Calculated properties

formula & space group & method & remark & result \\
\hline
RbCa2AsSe & I-4m2, tetragonal & PBE & - & hole eff. mass (directional harmonic avg.) 1.337 m0; single-crystal elastic constant C11 24.94 GPa; single-crystal elastic constant C12 21.41 GPa; single-crystal elastic constant C13 17.14 GPa; single-crystal elastic constant C33 49.77 GPa \\
MgCd3S2Se2 & P3m1, trigonal & revPBE & - & hole eff. mass (directional harmonic avg.) 0.393 m0 \\
CdNiO2 & Pmmm, orthorhombic & PBEsol & - & magnetic moment per atom 0.00 μ_B/atom \\
CaPdCoP2 & I-4m2, tetragonal & PBE & - & calculated Eg 0.00 eV \\
ordered Zr0.25Ti0.75Si & Pmm2, orthorhombic & PBEsol & - & unit cell dimension a 3.659 angstrom; density 4.742 g/cm^3 \\
CuCdSe2 & R3m, rhombohedral & PET-OMat-S (machine-learned potential) & without LO-TO splitting & highest Γ-point phonon frequency 187 1/cm \\
La2ScAlO6 & P4/mmm, tetragonal & LDA & - & unit cell dimension a 3.891 angstrom; c-axis lattice parameter 7.663 angstrom; density 6.382 g/cm^3; nearest-neighbor distance averaged over all atoms 2.053 angstrom \\
Pb3BrI5 & P3m1, trigonal & LDA & - & E_form -0.98 eV/atom \\